{"formula": "Ba₂Y₂O₅", "sg": "C2/m", "case": "using the Ba₂Sc₂O₅ cell parameters", "xc": "HSE06", "calculated smallest direct gap [eV]": 5.000, "median energy of the optical transitions [eV]": 10.52}
{"formula": "HfWTi3C5", "sg": "R3m", "xc": "PBEsol", "density of states within about 0.2 eV of the Fermi level [states/eV per atom]": 0.254}
{"formula": "Ag₂HgGeSeTe₃", "sg": "Cm", "case": "ordered, space group Cm, 50% unlike pairs", "xc": "r2SCAN", "volume [Å³/atom]": 30.7}
{"formula": "BaSr₂Zn₄", "sg": "Immm", "xc": "HISS", "volume [Å³/atom]": 31.2}